## monoclinic Yb2Ti(BO3)2 in C2/m
r2SCAN+U results
maximum local spin magnetic moment μ_spin within a sphere: 1.28 Bohr magnetons

## triclinic Cr(SeO3)F in P-1
r2SCAN+U results
maximum local spin magnetic moment μ_spin within a sphere: 2.40 Bohr magnetons

## Na2Cr2TiS6 in C2/m
r2SCAN results
maximum local spin magnetic moment μ_spin within a sphere: 2.72 Bohr magnetons

## hexagonal AgCuCr2O4 in P-6m2
r2SCAN+U results
maximum local spin magnetic moment μ_spin within a sphere: 2.44 Bohr magnetons
energy by which the best altermagnetic configuration is favored over the best non-altermagnetic one: -2.1 meV per magnetic atom

## orthorhombic KVF4 in Pna2_1
r2SCAN+U results
maximum local spin magnetic moment μ_spin within a sphere: 1.50 Bohr magnetons
average spin splitting in the highest 1 eV of occupied states: 0.001 eV
average spin splitting within 1 eV above the conduction band minimum: 0.00 eV
energy by which the best altermagnetic configuration is favored over the best non-altermagnetic one: 0.0 meV per magnetic atom

## triclinic KMn(SeO4)2 in P-1
r2SCAN results
maximum local spin magnetic moment μ_spin within a sphere: 3.27 Bohr magnetons

## tetragonal MgNb2Co2 in P4/mbm
r2SCAN results
maximum local spin magnetic moment μ_spin within a sphere: 1.03 Bohr magnetons
average spin splitting in the highest 1 eV of occupied states: 0.049 eV
average spin splitting within 1 eV above the conduction band minimum: 0.077 eV
energy by which the best altermagnetic configuration is favored over the best non-altermagnetic one: 8.0 meV per magnetic atom

## orthorhombic FeRuIr2 in Pmmm
r2SCAN results
maximum local spin magnetic moment μ_spin within a sphere: 3.08 Bohr magnetons

## orthorhombic V12MoAu3 in Pmmm
r2SCAN results
maximum local spin magnetic moment μ_spin within a sphere: 1.20 Bohr magnetons

## Sr6Mn5O15 in R32
r2SCAN+U results
maximum local spin magnetic moment μ_spin within a sphere: 4.14 Bohr magnetons

## hexagonal CrV4S8 in P6_3/mmc
r2SCAN results
maximum local spin magnetic moment μ_spin within a sphere: 2.68 Bohr magnetons
energy by which the best altermagnetic configuration is favored over the best non-altermagnetic one: -27 meV per magnetic atom

## tetragonal CoAuAl2 in P4/mmm
r2SCAN results
maximum local spin magnetic moment μ_spin within a sphere: 1.14 Bohr magnetons